First-principles data

Q: What does r²SCAN give for Pd5AuCu2 in I4/mmm (remark: doubtful)?
A: The bulk resistivity at room temperature is 7.2 μΩ cm.